Within r²SCAN+U+rVV10, Fe2ZrI8 (space group C2/m) is found to have an electron band mass of 19.00 m_0.